Simulation summary

CH3CH2I* → CH3CHI* + H* on Rh(111) already carrying 6.0 × 10¹⁴ Cl adatoms/cm², supercell area of 1.01 nm² by rev-vdW-DF2 → C-H distance in the transition state (breaking bond) 1.49 Å, magnitude of the transition state's imaginary frequency (rigid slab) 849 cm-1, net Bader charge on the adsorbate in the transition state 0.24 e, zero-point correction to the forward barrier -0.17 eV
the reaction Ir(Cp)* + O* → Ir(cyclo[CCHCHCHCH])* + OH* on Ir(100) by rev-vdW-DF2 → C-H distance in the transition state (breaking bond) 1.38 Å, H-O distance in the transition state (forming bond) 1.29 Å, magnitude of the transition state's imaginary frequency (rigid slab) 1558 cm-1, net Bader charge on the adsorbate in the transition state -0.50 e, zero-point correction to the forward barrier -0.17 eV